Simulation summary

| Crystal | Case | Functional | Remark | Result |
|---|---|---|---|---|
| few-layer WS2 (5 layers, AbA BaB AcA CbC BcB stacking order) | sites lettered from the bottom, anions in capitals | HSE06 on r2SCAN+rVV10 geometries | not checked against measurements | E_CBM at K w.r.t. the vacuum above the top surface -3.903 eV; CBM weight on layer 1 from the bottom 0.00 %; CBM weight on layer 2 from the bottom 100 %; CBM weight on layer 3 from the bottom 0.00 %; CBM weight on layer 4 from the bottom 0.00 %; CBM weight on layer 5 from the bottom 0.00 % |
| 5-layer stack of BN in Ab Bc Ab Bc Ca stacking | sites lettered from the bottom, anions in capitals | r2SCAN+rVV10 | not checked against measurements | vacuum-aligned CBM at M (top-side vacuum reference) -1.035 eV; CBM weight on layer 1 from the bottom 0.00 %; CBM weight on layer 2 from the bottom 9 %; CBM weight on layer 3 from the bottom 22 %; CBM weight on layer 4 from the bottom 37 %; CBM weight on layer 5 from the bottom 31 % |
| a 5-layer stack of MoS2 in AbA BcB AbA BcB CbC stacking | sites lettered from the bottom, anions in capitals | rev-vdW-DF2 with spin-orbit coupling | not checked against measurements | CBM energy at 0.56 of the distance from Γ to K, referenced to the top-surface vacuum level -4.628 eV; CBM weight on layer 1 from the bottom 10 %; CBM weight on layer 2 from the bottom 22 %; CBM weight on layer 3 from the bottom 39 %; CBM weight on layer 4 from the bottom 22 %; CBM weight on layer 5 from the bottom 6 % |
| 5-layer stack of WSe2 in AbA CaC AbA BcB CaC stacking | sites lettered from the bottom, anions in capitals | HSE06 on r2SCAN+rVV10 geometries | not checked against measurements | CBM energy at 0.56 of the distance from Γ to K, referenced to the top-surface vacuum level -3.689 eV; CBM weight on layer 1 from the bottom 13 %; CBM weight on layer 2 from the bottom 39 %; CBM weight on layer 3 from the bottom 32 %; CBM weight on layer 4 from the bottom 13 %; CBM weight on layer 5 from the bottom 3 % |